α-cristobalite SiO2(101) with 4.9 single silanols per nm², reaction O-H* + Si(nPr)(OMe)3 → O-Si(nPr)(OMe)2* + MeOH (first ligand exchange), 1.63 nm² cell | r2SCAN+rVV10 | transition-state Bader charge of the reacting Si atom 3.22 e
amorphous Si3N4 film surface with NH2 and NH site densities of 4.3 and 4.3 nm⁻², respectively, reaction [C5H7O2]* + TiCl4 → Cl* + [C5H7O2]TiCl3 at a full inhibitor layer of acetylacetone (enol) (bound by Hacac + NH2* → C5H7O2* + NH3; 3.4 per nm²), surface cell area 1.16 nm² | r2SCAN+rVV10 (remark: one patch of a glass that a learned potential made; the slab has a lower form) | transition-state Bader charge of the reacting Si atom 3.03 e | transition-state Bader charge of the reacting O atom -1.19 e | transition-state Bader charge of the reacting Ti atom 2.12 e | transition-state Bader charge of the reacting Cl atom -0.67 e
a-Ta2O5 with a surface OH coverage of 4.7 per nm², reaction O-[C4H12NSi]* + MoO2Cl2 → O-MoOCl2(O[C4H12NSi])* at a full inhibitor layer of bis(dimethylamino)dimethylsilane (bound by SiMe2(NMe2)2 + H* → SiC4H12N* + C2H7N; 3.1 per nm²), surface cell area 1.27 nm² | r2SCAN+rVV10 (remark: one patch of a glass that a learned potential made; the slab has a lower form) | transition-state Bader charge of the reacting Si atom 3.08 e | transition-state Bader charge of the reacting Mo atom 2.54 e
amorphous Al2O3 with 7.2 OH per nm², reaction O-[C3H9Si]* + MoO2Cl2 → O-MoOCl2(O[C3H9Si])* at a full inhibitor layer of hexamethyldisilazane (bound by SiMe3(NHSiMe3) + H* → SiC3H9* + SiC3H11N; 2.7 per nm²), 1.11 nm² cell | r2SCAN+rVV10 (remark: one patch of a glass that a learned potential made; the slab has a lower form) | transition-state Bader charge of the reacting Si atom 3.00 e | transition-state Bader charge of the reacting Mo atom 2.58 e